{"compound": "ottemannite tin sesquisulfide(010) surface", "system": "7.6 Å thin film", "method": "HSE06@PBE", "electron affinity [eV]": 3.80, "observed": "Sn2S3 (Pnma): electron affinity = 3.56 eV (single crystal, 300 K, XPS and IPES)"}
{"compound": "GeSi3Sn2(100) surface", "space_group": "Imm2", "system": "H-terminated 6.1 Å slab", "method": "LDA", "electron affinity [eV]": 3.64}